DFT results

Formula, Space group, Theory, Result
Ba2 Cu1 Ga1 S4, "P21/m, monoclinic", DFT (r2SCAN), "number of 4p electrons per gallium atom in filled states 1.8; number of 3p electrons per sulfur atom in filled states 5.1; sulfur 3p band centre (filled states only, valence band top at zero) -2.56 eV"
Cu3 Ge4 Ir1 Y2, "P-4m2, tetragonal", DFT (r2SCAN), number of 4d electrons per yttrium atom in filled states 2.2; centroid of the occupied Y 4d PDOS (EF = 0) -2.80 eV; number of 5d electrons per iridium atom in filled states 8.1; centroid of the occupied Ir 5d PDOS (EF = 0) -3.08 eV; number of 3d electrons per copper atom in filled states 9.7; centroid of the occupied Cu 3d PDOS (EF = 0) -3.82 eV
In6 Sn5, "C2/m, monoclinic", DFT (r2SCAN), In–Sn nearest-neighbor distance 3.03 Å; minimum Sn–Sn interatomic distance 3.16 Å
Al1 S2 Sn1, "R-3m, rhombohedral", DFT (r2SCAN), real dielectric function ε1(633 nm) 0.82; Im(ε) at 633 nm 8.2